First-principles data

DD-r2SCAN gives Mg$_{Si}$ in quartz (SiO$_{2}$) [P3$_{2}$21] (most favourable atomic arrangement for each defect charge) (remark: not checked against measurements) a lowest principal elastic dipole moment at charge -2 and E$_{F}$ = E$_{v}$ (positive sign: defect expands the lattice) of 0.6 eV, an intermediate principal value of the elastic dipole tensor (positive = expansive) for charge state -2, Fermi level at the VBM of 1.3 eV and a highest principal component of the elastic dipole tensor, P$_{max}$ (charge state -2, Fermi level at the valence band maximum, positive for expansion of the host) of 7.9 eV.
HSE06 predicts that Ni$_{Hf}$ in monoclinic HfO$_{2}$ (most favourable atomic arrangement for each defect charge) (remark: the supercell may bias an open shell's anisotropy; not checked against measurements) has a lowest principal elastic dipole moment at charge -2 and E$_{F}$ = E$_{v}$ (positive sign: defect expands the lattice) of -3.5 eV, an intermediate principal value of the elastic dipole tensor (positive = expansive) for charge state -2, Fermi level at the VBM of -0.6 eV and a highest principal component of the elastic dipole tensor, P$_{max}$ (charge state -2, Fermi level at the valence band maximum, positive for expansion of the host) of 7.8 eV.
r2SCAN gives a nearest-neighbor C$_{O}$–V$_{O}$ pair in Hf1 O4 Zr1 [Pc] (ordered alloy, ground-state structure in each charge state) (remark: not checked against measurements) a lowest principal elastic dipole moment at charge +2 and E$_{F}$ = E$_{v}$ (positive sign: defect expands the lattice) of 1.4 eV, an intermediate principal value of the elastic dipole tensor (positive = expansive) for charge state +2, Fermi level at the VBM of 5.5 eV and a highest principal component of the elastic dipole tensor, P$_{max}$ (charge state +2, Fermi level at the valence band maximum, positive for expansion of the host) of 7.3 eV.
DD-r2SCAN predicts that N$_{O}$ in beta-Ga$_{2}$O$_{3}$ [C2/m] (most favourable atomic arrangement for each defect charge) (remark: not checked against measurements) has a lowest principal elastic dipole moment at charge -1 and E$_{F}$ = E$_{v}$ (positive sign: defect expands the lattice) of 3.2 eV, an intermediate principal value of the elastic dipole tensor (positive = expansive) for charge state -1, Fermi level at the VBM of 4.6 eV and a highest principal component of the elastic dipole tensor, P$_{max}$ (charge state -1, Fermi level at the valence band maximum, positive for expansion of the host) of 5.5 eV.
r2SCAN predicts that Li$_{i}$ in θ-Al$_{2}$O$_{3}$ (most stable configuration on the diffusion path) (remark: not checked against measurements) has a lowest principal elastic dipole moment at charge +1 and E$_{F}$ = E$_{v}$ (positive sign: defect expands the lattice) of 0.5 eV, an intermediate principal value of the elastic dipole tensor (positive = expansive) for charge state +1, Fermi level at the VBM of 6.8 eV and a highest principal component of the elastic dipole tensor, P$_{max}$ (charge state +1, Fermi level at the valence band maximum, positive for expansion of the host) of 13.3 eV.
PBEsol predicts that Sc on Co's site in hcp Co [P63/mmc] (remark: the same calculation in RPBE missed its lab check) has a lowest eigenvalue of the elastic dipole tensor (positive for lattice expansion) of 9.7 eV, a middle principal value of the elastic dipole tensor P$_{ij}$ (positive = expands the crystal) of 9.7 eV and a highest principal component of the elastic dipole tensor, P$_{max}$ (positive for expansion of the host) of 12.1 eV.
r2SCAN gives Si$_{i}$ in 3C-SiC (most favourable atomic arrangement for each defect charge) (remark: not checked against measurements) a lowest principal elastic dipole moment at charge +3 and E$_{F}$ = E$_{v}$ (positive sign: defect expands the lattice) of 12.2 eV, an intermediate principal value of the elastic dipole tensor (positive = expansive) for charge state +3, Fermi level at the VBM of 13.7 eV and a highest principal component of the elastic dipole tensor, P$_{max}$ (charge state +3, Fermi level at the valence band maximum, positive for expansion of the host) of 13.7 eV.
HSE06 gives a nearest-neighbor C$_{Si}$–N$_{Si}$ pair in c-Si (most favourable atomic arrangement for each defect charge) a lowest principal elastic dipole moment at charge -1 and E$_{F}$ = E$_{v}$ (positive sign: defect expands the lattice) of -33.0 eV, an intermediate principal value of the elastic dipole tensor (positive = expansive) for charge state -1, Fermi level at the VBM of -33.0 eV and a highest principal component of the elastic dipole tensor, P$_{max}$ (charge state -1, Fermi level at the valence band maximum, positive for expansion of the host) of -3.6 eV.
HSE06 predicts that a nearest-neighbor Ge$_{Ga}$–V$_{Ga}$ pair in wurtzite GaN (most stable configuration on the diffusion path) (remark: a rival form or path lies close; not checked against measurements) has a lowest principal elastic dipole moment at charge -2 and E$_{F}$ = E$_{v}$ (positive sign: defect expands the lattice) of 1.2 eV, an intermediate principal value of the elastic dipole tensor (positive = expansive) for charge state -2, Fermi level at the VBM of 1.6 eV and a highest principal component of the elastic dipole tensor, P$_{max}$ (charge state -2, Fermi level at the valence band maximum, positive for expansion of the host) of 4.9 eV.
HSE06 gives a nearest-neighbor Li$_{Al}$–H$_{i}$ pair in 2H-AlN (most favourable atomic arrangement for each defect charge) (remark: the spin is unsure; not checked against measurements) a lowest principal elastic dipole moment at charge +1 and E$_{F}$ = E$_{v}$ (positive sign: defect expands the lattice) of 4.8 eV, an intermediate principal value of the elastic dipole tensor (positive = expansive) for charge state +1, Fermi level at the VBM of 5.4 eV and a highest principal component of the elastic dipole tensor, P$_{max}$ (charge state +1, Fermi level at the valence band maximum, positive for expansion of the host) of 15.1 eV.
DD-r2SCAN predicts that a nearest-neighbor Si$_{N}$–V$_{N}$ pair in β-Si$_{3}$N$_{4}$ (most favourable atomic arrangement for each defect charge) (remark: not checked against measurements) has a lowest principal elastic dipole moment at charge -2 and E$_{F}$ = E$_{v}$ (positive sign: defect expands the lattice) of -2.7 eV, an intermediate principal value of the elastic dipole tensor (positive = expansive) for charge state -2, Fermi level at the VBM of 20.8 eV and a highest principal component of the elastic dipole tensor, P$_{max}$ (charge state -2, Fermi level at the valence band maximum, positive for expansion of the host) of 36.8 eV.